Simulation summary

Compound  Symmetry  System  Functional  Energy difference ΔE with respect to the unstrained lattice [meV atom⁻¹]  Mean biaxial stress (tension positive) [GPa]
tetragonal Li2TaNbO6  I4mm  (001) plane strained biaxially by +1.5%, remaining dimensions unchanged  MS2  5.839  5.231
monoclinic Cu2SnS3  Cc  under biaxial strain of +0.8% in the (100) plane  MACE-MPA-0 (machine-learned potential)  0.973  0.947